Computed values

- Gd2Ta9Os9 in I4/m, tetragonal: r2SCAN magnetic moment per atom 0.68 μ_B/atom